First-principles data

Compound & Symmetry & System & Theory & Remark & Result \\
\hline
Zn-doped BAs (F-43m, 5.7×10²⁰ cm⁻³, 1.56% of B sites substituted) & - & periodic array of neutral dopants, at the undoped r2SCAN lattice, no spin-orbit coupling & LAK on r2SCAN geometries & not checked against measurements & valence-band shift ΔEv relative to the undoped crystal, aligned at the host cores 0.191 eV; VBM spectral weight 80 %; Zn contribution to the valence band maximum 5.5 %; conduction-band shift ΔEc relative to the undoped crystal, aligned at the host cores 0.036 eV; Bloch spectral weight of the CB edge 98 %; projection of the CBM state onto Zn 0.6 % \\
V_As near the Al2O3/GaAs(001) interface (Ga-terminated GaAs) & - & 1.7 Å into the GaAs from interface 1, the upper cation-terminated (001) face of GaAs against Al2O3, at a site bonded to 4 Ga & HSE & one site in one model; the defect moves or rebonds away from this site; includes a wider rearrangement of the stack; a lower state of another sort isn't counted; not converged with the cell's size; this method missed its lab check & U_eff (q = +2) 0.32 eV; U_eff (q = +1) 1.03 eV; U_eff (q = 0) 0.00 eV \\
GaN & P63mc & recoiling Ga atom, wurtzite structure, bonded to 4 N, 192-atom cell at 0 K, kicked along [-0.7 1 -0.3 0.12], 50° from pointing at a bonded neighbour, on a line that passes 0.8 Å from the Ga atom 3.1 Å ahead, one trajectory after a recoil of 35.7 eV & r2SCAN molecular dynamics & - & excess potential energy over the defect-free crystal at t = 57.61 fs 24.35 eV; excess potential energy over the defect-free crystal at t = 87.96 fs 26.02 eV; excess potential energy over the defect-free crystal at t = 129.76 fs 26.44 eV; excess potential energy over the defect-free crystal at t = 194.95 fs 22.48 eV; excess potential energy over the defect-free crystal at t = 290.02 fs 21.68 eV; excess potential energy over the defect-free crystal at t = 436.63 fs 19.14 eV \\
amorphous multicomponent oxide with In, Ga and Zn cations in a mole ratio of 3:1:1 & - & Zn atom (bonded to 3 O; 3.36 Å from the defect) at an O vacancy holding one H (charge -1; as H on metal; the missing O was bonded to 2 In and 2 Zn; nearest metals Zn at 1.7 Å, In at 2.2 Å, Zn at 2.3 Å, In at 2.6 Å and Zn at 3.7 Å) & r²SCAN & such values missed their lab check; a learned potential made the glass; it may ionize in a larger cell; metals trap two of the electrons, and in HSE06 such forms are almost never as stable as charge +1 & ⁶⁷Zn quadrupole coupling constant (C_Q) 45.9 MHz; EFG asymmetry parameter η 0.23 \\
bare (10-10)-oriented AlN surface & - & ordered monolayer of the alcohol C10H5F17O (R-OH → RO* + H*, R = 1H,1H,2H,2H-perfluorodecyl, H* on a surface anion), 2.59 molecules per nm², 2 per cell & rev-vdW-DF2 & this kind of calculation missed its lab check; such tilts were far too large & mean polar angle of the tail axes w.r.t. the surface normal 48.5 deg \\
monoclinic ZrO2 & - & substitutional platinum impurity at the zirconium site, charge +2, spin 1, about C1 symmetry, nucleus: Zr with 7 O at 2.05 to 2.28 Å, 3.72 Å from the atom with the most spin & DD-PBE0 on HSE06 geometries & hardly checked against measurements for such a metal; a lower, rearranged state exists; the isotropic part is numerically unsure by about 3 MHz; the isotropic part lacks core polarization & isotropic ⁹¹Zr HFCC -6.42 MHz \\
α-quartz GeO2 & P3121 & F on O's site next to F on O's site, charge +1, spin 1/2, about C1 symmetry, nucleus: O with 2 Ge at 1.75 Å, 1.75 Å from the atom with the most spin & HSE & this charge is never the stable one & ¹⁷O A_iso -75.9 MHz; anisotropic ¹⁷O hyperfine coupling constant b (A∥ = a + 2b) -13.8 MHz; eQV_zz/h at the ¹⁷O nucleus -7.36 MHz; EFG asymmetry parameter η 0.73; local spin population from Voronoi analysis 0.082 electrons; spin-up minus spin-down s occupation in the atom's PAW sphere 0.009 electrons \\
Nb2N & P-31m, trigonal & chlorine diffusing interstitially, at rest Cl takes a site of N and pushes that atom out & r²SCAN & not checked against measurements; the lowest interstitial has a host atom off its site, which may take a high barrier to reach; in the undisturbed crystal it would dissolve less, bind to vacancies more strongly and perhaps move faster; the small cell strains the saddle, raising its energy; reaching this path from the most stable site may cost more & migration barrier for 3D diffusion without ZPE correction 2.69 eV; Em (3D diffusion, with ZPE) 2.68 eV \\
AlEt3 adsorbed on fluorinated bixbyite Y2O3(111), with 3.1 bridging F per nm² & - & coverage 0.52 per nm², intact & r2SCAN+rVV10 & not checked against measurements; counts from the monomer, though the vapour can be largely dimers & ΔE_ads (negative means binding) -2.73 eV \\
monoclinic Ga2O3 & - & substitutional calcium impurity at the gallium site, charge +1, spin 1, on the Ga site with 6 O at a mean 2.00 Å, about C1 symmetry, nucleus: O with 3 Ga at 1.91 to 2.06 Å, 4.92 Å from the atom with the most spin & r2SCAN on HSE06 geometries & - & eQV_zz/h at the ¹⁷O nucleus -2.03 MHz; local spin population from Voronoi analysis 0.372 electrons \\
a-In-Ga-O (cation ratio In:Ga = 3:1) & - & In atom (bonded to 5 O and 1 H; to 6 O without the defect; 2.06 Å from the defect) at interstitial H (charge -1; as H on metal; nearest metals In at 1.8 Å, In at 2.1 Å, In at 2.8 Å, In at 2.9 Å and In at 3.5 Å) & r²SCAN & not checked against measurements; a learned potential made the glass; usually not the lowest form at this charge; without the cell's charged background, about 0.2 eV higher per unit of positive charge; with the core hole its sign may differ & initial-state In 1s core-level binding energy shift relative to the In average in the defect-free film 0.57 eV; In 1s binding energy shift in the initial-state approximation, relative to the same atom without the defect 0.53 eV \\
*Zn(C2H5)2F → *Zn(C2H5)2 + *F over W(110) & - & - & optB88-vdW//rev-vdW-DF2 & the same calculation in rev-vdW-DF2 missed its lab check; an adsorbate has partly split; further bonds break past the saddle & activation energy (Ea) relative to the adsorbed reactant state 0.03 eV \\
amorphous La2Si2O7 & - & reaction La-O + CH3OH → La-OCH3 + H-O of one molecule with one La-O bond, at one 2.74 Å bond picked as typical, with the attacked La bonded to 7 O, and the leaving O to 4 La at angles of 94°, 105° and 133° to the bond & transition-state theory on r2SCAN+rVV10 & not checked against measurements; a learned potential made the glass; other bonds change too; may be several orders of magnitude too high; the search is unsure in glasses with a metal; no tunnelling or back reaction & log10(k/s⁻¹) at 25 °C, with the molecule already next to the bond 9.0; log10 of the number of reactions per bond per second at 25 °C when equilibrated with the gas at 1 bar -26.3 \\
boundary diffusion of Mg in hcp Ru along the (10-12)[1-210] symmetric tilt boundary & - & - & r²SCAN & this method missed its lab check & segregation energy from the Ru lattice interior, most stable bulk site as reference (negative = stable segregation) -0.59 eV \\
(110) face of GaP with no adsorbed species & - & recoil ejection of P from the surface, kick along the outward normal to the P atom, which has 4 P-Ga bonds to the surface and lies 2.13 Å below the highest atom, 1.25 nm² cell at 0 K, one trajectory after a recoil of 11.29 eV & r2SCAN molecular dynamics & - & restoring force on P at 6.54 fs 4.22 eV/Å; restoring force on P at 13.72 fs 4.68 eV/Å; restoring force on P at 21.58 fs 3.15 eV/Å; restoring force on P at 30 fs 2.08 eV/Å; restoring force on P at 41.14 fs 1.79 eV/Å; restoring force on P at 52.16 fs 0.28 eV/Å \\
bare Ta(110) slab & - & surface Ta atom (bonded to H and 10 Ta; level with the adsorbate-free surface's top heavy atom; one of 2 alike) beside the adsorbed product of the step NH2* → NH* + H* (earlier: NH2 is adsorbed alone), coverage 0.81 per nm² & PBEsol ΔSCF on r2SCAN+rVV10 geometries & the product may have lower forms & Ta 4f7/2 binding energy (referenced to the Fermi level, calibrated to one measured line) 21.91 eV; Ta 4f7/2 core-level shift with respect to the substrate line 0.34 eV \\
Sn-substituted Pca2₁ Hf0.5Zr0.5O2, 6.25% of cation sites & - & (001) film at +2% biaxial strain, one quasi-random Hf15Zr15Sn2O64 cell, uniform polarization reversal with the polar and spacer layers swapping roles & r2SCAN+rVV10 & not checked against measurements & total energy change on polarization reversal with the dopant configuration frozen 0.0 meV per formula unit; spontaneous polarization Ps (half the switched charge along c) 42.3 μC/cm2 \\
the reaction Ru(C6H6)(chd)* → Ru(cyclo[CCHCHCHCHCH])(chd)* + H* on Al-terminated RuAl(100) precovered with 22.3 Ru per nm² & - & 1.61 nm² cell, chd: 1,3-cyclohexadiene & r2SCAN+rVV10//rev-vdW-DF2 & the same calculation in rev-vdW-DF2 missed its lab check on clean surfaces' barriers; the surface itself rearranges; may include the slab's own magnetism; an adsorbate's ring lies on the surface, and has nearly left its metal; it may split as it lands; the barrier may be far too high, as the path may not begin at the reactant's lowest pose; the program warned about an electronic state; the search may have missed a lower arrangement of the layer; a lower path, on which other bonds change too, may exist; the barrier may be too low, as DFT didn't follow the whole path & activation energy (Ea) relative to the adsorbed reactant state 1.46 eV \\
MgO & Fm-3m, cubic & substitutional lithium impurity at the magnesium site, net spin 1 μB at charge 0 and 0 μB at charge -1 & HSE & - & offset ΔQ of the potential energy curve minima for charge states 0 and -1 1.24 amu^½ Å; max. atomic displacement, 0/-1 0.19 Å \\
zinc-blende CdTe & F-43m & Cl on Te's site & DD-RSH-CAM & - & distance between Cl and its nearest neighbor Cd in the +1 charge state 2.72 Å; Cl dopant offset from the lattice site at q = +1 0.26 Å; distance between Cl and its nearest neighbor Cd in the -1 charge state 2.58 Å; Cl dopant offset from the lattice site at q = -1 1.21 Å \\
amorphous In-Ga-Zn oxide (In:Ga:Zn = 1:1:4) & - & O atom (bonded to 1 In and 2 Zn; to 2 In and 2 Zn without the defect; 2.81 Å from the defect) at an O vacancy holding two H (charge +2; as one H on metal and a hydroxyl; the missing O was bonded to 2 In and 2 Zn; nearest metals In at 1.9 Å, Zn at 2.1 Å, Zn at 2.2 Å, Ga at 3.1 Å and In at 3.2 Å) & LAK on r2SCAN geometries & such values missed their lab check; a learned potential made the glass & ¹⁷O quadrupole coupling C_Q (eQV_zz/h) 3.52 MHz \\
amorphous In-Ga-Zn oxide (In:Ga:Zn = 5:1:6) & - & O atom (bonded to 1 Ga and 2 Zn; 3.37 Å from the defect) at an O vacancy (charge +2; the missing O was bonded to 1 In and 3 Zn; nearest metals Zn at 2.2 Å, In at 2.3 Å, Zn at 2.3 Å, Zn at 2.9 Å and Zn at 3.7 Å) & r²SCAN & such values missed their lab check; a learned potential made the glass; includes a lasting rearrangement of the glass & ¹⁷O quadrupole coupling C_Q (eQV_zz/h) 5.02 MHz; EFG asymmetry parameter η 0.59 \\
hydroxylated w-ZnO(0001) with a bridging OH coverage of 5.6 nm⁻² & - & Cl atom (bonded to 2 Zn of the surface) of reacted TaCl5 (split into Cl4Ta (on O and Zn) and Cl (on Zn)), coverage 0.92 per nm² & r2SCAN ΔSCF on r2SCAN+rVV10 geometries & its lab check passed, but had no case like this; the slab has an unscreened polarization field; the slab's own field lowers the top's lines by roughly 0.2 eV against the substrate's; other products may be lower & Cl 2p3/2 binding energy (referenced to the vacuum level of the adsorbate-free surface, calibrated to one measured line) 201.47 eV \\
a-In-Ga-O (cation ratio In:Ga = 1:2) & - & Ga atom (bonded to 5 O at 1.83 to 2.28 Å), defect-free, quenched sample 6 & r²SCAN & such values missed their lab check; a learned potential made the glass & ⁷¹Ga quadrupolar coupling constant C_Q 16.0 MHz; EFG asymmetry parameter η 0.73 \\
one H2S molecule on monolayer h-BN (free-standing) with a bicyclic 10-atom pore, one H on each of its 8 edge atoms & - & the relaxed defect's two sides differ, and one is called the upper & RPBE-D3(0) on r2SCAN+rVV10 geometries & r2SCAN+rVV10 missed its lab check on the few such cases measured; partly strain, at r2SCAN+rVV10's lattice constant; only a gas that has settled in a well meets a barrier & ΔETS for permeation (vs. free gas) -0.010 eV \\
β-Si3N4 (0001) with surface densities of 6.0 nm⁻² for NH2 and 6.0 nm⁻² for NH & - & N atom (in a molecule with no bond to the surface; bonded to 2 C and Ta; N-C 1.45 to 1.46 Å, N-Ta 1.98 Å) of intact adsorbed Ta(NMe2)5, coverage 0.67 per nm² & HSE06 ΔSCF on r2SCAN+rVV10 geometries & not checked against measurements & core-level N 1s binding-energy shift (relative to N bonded to 2 C and Ta in gaseous Ta(NMe2)5, 1.45, 1.45 and 1.98 Å from its heavy neighbours) -0.96 eV \\
tetragonal (P42/nmc) HfO2 with Mg on 6.25% of the cation sites and compensating vacancies on 3.12% of the O sites & - & clamped to the polar phase's (001) plane at -2% biaxial strain, in its own lowest orientation, one quasi-random Hf30Mg2O62 cell & HSE06 on r2SCAN+rVV10 geometries & the same calculation in r2SCAN+rVV10 missed its lab check; the tetragonal cell is distorted, and is tetragonal only on average & energy relative to the polar o-phase (Pca2_1) film -3.1 meV per formula unit \\
cubic diamond (C) & - & lithium on a lattice site, net spin 1 μB at charge -2 and 0 μB at charge -3 & HSE & an unsure charge correction; such barriers missed their lab check, and real ones can be far lower & classical barrier for electron capture at charge state -2 (configuration-coordinate diagram) 0.40 eV; nonradiative electron capture barrier in the Marcus approximation, charge state -2 before capture 0.65 eV \\
near-interface O vacancy in Al2SiO5/GaN(0001) & - & 4.8 Å into the amorphous Al2SiO5 from interface 2, the N face, (000-1), of GaN against Al2SiO5, at a site bonded to 3 Al, Fermi level at the VBM of GaN, against O2 molecules & HISS & one site in one model; not converged with the cell's size; not checked against measurements & formation energy (q = 0) 6.68 eV \\
m-HfO2 & - & substitutional carbon impurity at the oxygen site complexed with a substitutional sulfur impurity at the oxygen site, charge -1, spin 1/2, on the O site with 4 Hf at a mean 2.20 Å and the O site with 3 Hf at a mean 2.08 Å, about C1 symmetry, nucleus: Hf with 6 O at 2.08 to 2.31 Å and 1 C at 2.17 Å, 2.17 Å from the atom with the most spin & r2SCAN on HSE06 geometries & this charge is never the stable one & local spin population from Voronoi analysis 0.092 electrons \\
Si0.5Ge0.5(100)-(2×1), with one Cl on each dimer atom & - & etch step (*Ge)(*Si)(*SiCl)GeCl + H(g) → (*Si)(*SiCl)GeHCl + *Ge• (H• breaking the Ge-Ge back bond), at a site with one Ge that starts bonded to Cl at 2.16, Si at 2.40, Si at 2.47 and Ge at 2.44 Å, whose 2.44 Å bond breaks, 1.22 nm² cell & HSE06-D3(BJ)//r2SCAN+rVV10 & not checked against measurements; one random arrangement of the alloy & energy of the product state with respect to the non-interacting reactants -0.79 eV \\
Te on S's site beside a vacancy of S in the same plane in free-standing monolayer 2H-WS2 & - & - & HSE & such values missed their lab check & acceptor level (0/−) above Ev 1.98 eV; acceptor level (0/−) below Ec 0.39 eV; vacuum-referenced (0/-1) charge transition level -4.14 eV \\